Simulation summary

r2SCAN run on CuAgSiSe3 (P1) finished: mixing energy relative to Cu2SiSe3 and Ag2SiSe3 in the Cm structure = 1.040 meV/atom